Simulation summary

tetragonal Hf$_{3}$Ru$_{2}$Pt [P4/mmm] (same cell size and shape as Hf$_{3}$Ru$_{2}$Ni) was studied in DFT (r2SCAN) (remark: without LO-TO splitting), where its ω$_{max}$(Γ) equals 213 cm-1.

Within MACE-MPA-0 (machine-learned potential), monoclinic CoAlSi [P2$_{1}$/m] (at 3 GPa) (remark: without LO-TO splitting) is found to have an ω$_{max}$(Γ) of 425 cm-1.

tetragonal TiIrRhIn [I$\bar{4}$m2] was studied in optB88-vdW (remark: without LO-TO splitting), where its ω$_{max}$(Γ) equals 228 cm-1.

MgVO3 [Cmcm] (+1.6% biaxial strain in the (100) plane) was studied in DFT (PBEsol) (remark: without LO-TO splitting), where its ω$_{max}$(Γ) equals 954 cm-1.

tetragonal Hf$_{4}$TaW$_{3}$Si$_{4}$ [I$\bar{4}$2m] was studied in hybrid DFT (HSE06) (remark: without LO-TO splitting), where its ω$_{max}$(Γ) equals 380 cm-1.

Within DFT (r2SCAN), tetragonal NbRuNiAl [I$\bar{4}$m2] (at 6 GPa) (remark: without LO-TO splitting) is found to have an ω$_{max}$(Γ) of 355 cm-1.

ZrAuGe2 [P4/mmm] was studied in PET-OMAD-S (machine-learned potential) (remark: without LO-TO splitting), where its ω$_{max}$(Γ) equals 216 cm-1.

cubic Ag$_{7}$P [Fm$\bar{3}$m] was studied in PET-MAD-S 1.6 (machine-learned potential) (remark: without LO-TO splitting), where its ω$_{max}$(Γ) equals 176 cm-1.

Ca2Al2Se5 [P-3m1] was studied in r2SCAN+D3(BJ) (remark: without LO-TO splitting), where its ω$_{max}$(Γ) equals 476 cm-1.

KNa2Au3SbP [R3m] (-1.6% biaxial strain in the (0001) plane) was studied in PET-OMat-S (machine-learned potential) (remark: without LO-TO splitting), where its ω$_{max}$(Γ) equals 314 cm-1.

Within DFT (PBEsol), tetragonal AlGa$_{2}$PAs$_{2}$ [I$\bar{4}$m2] (under uniaxial strain of +2% in the [100] direction) (remark: without LO-TO splitting) is found to have an ω$_{max}$(Γ) of 380 cm-1.

monoclinic Cd$_{3}$N$_{2}$ (cadmium nitride) [C2/m] (same cell size and shape as Ca$_{3}$N$_{2}$) was studied in PET-MAD-S 1.6 (machine-learned potential) (remark: without LO-TO splitting), where its ω$_{max}$(Γ) equals 597 cm-1.

hexagonal HfAl$_{2}$ [P6/mmm] was studied in DFT (r2SCAN) (remark: without LO-TO splitting), where its ω$_{max}$(Γ) equals 415 cm-1.

Within PET-OMAD-S (machine-learned potential), tetragonal Sc$_{8}$Zr$_{2}$ZnHg [I4/mmm] (under uniaxial strain of +2% in the [110] direction) (remark: without LO-TO splitting) is found to have an ω$_{max}$(Γ) of 206 cm-1.

monoclinic Sn$_{2}$PbSi [C2] was studied in DFT-LDA (remark: without LO-TO splitting), where its ω$_{max}$(Γ) equals 411 cm-1.

BaMn2Bi2 [I4/mmm] (at 0.5 GPa) was studied in DFT (r2SCAN) (remark: without LO-TO splitting), where its ω$_{max}$(Γ) equals 186 cm-1.